First-principles data

When CO2 adsorption on Si0.5Ge0.5(100), each dimer OH-terminated at Si and H-terminated at Ge, in an alternating (zigzag) arrangement along the row (coverage 0.82 per nm², reacted: 1 of its O on 1 Si, its C on 1 Ge, inserted into a surface bond, and in the surface 1 Ge-Si bond opened) is calculated with r2SCAN+rVV10 (remark: not checked against measurements; one random arrangement of the alloy; other products may be lower), the energy change on reactive adsorption of the gas-phase molecule (negative if exothermic) is -0.70 eV. We ran rev-vdW-DF2//r2SCAN+rVV10 on atomic H adsorbed on Ge(100)-(2×1), with one H on each dimer atom (coverage 0.78 per nm², reacted: H2 (with H from the surface, unbound)) (remark: not checked against measurements; other products may be lower) and found that its energy change on reactive adsorption of the gas-phase molecule (negative if exothermic) is -1.73 eV.